Compound	Symmetry	Case	Method	Remark	Formation enthalpy [eV]
Ca3Ni4Si4	I-43m	neutral Ca vacancy, 33-atom cell, from the pure elements	r2SCAN+rVV10	-	2.4
LaPtSi2	Cmcm	neutral Si vacancy (3-fold site), 32-atom cell, from the pure elements	AM05	doubtful: it includes the strain energy of another functional's geometry	2.1
Sc3NiAl5	#157	neutral Al monovacancy (9-fold site), 27-atom cell, chemical potentials of the pure elements	HSE	doubtful: it includes the strain energy of another functional's geometry	1.8
Mg2Pb5S7	C2/m	neutral S vacancy (site 3 of 4), 42-atom cell, from the pure elements	r²SCAN	-	2.2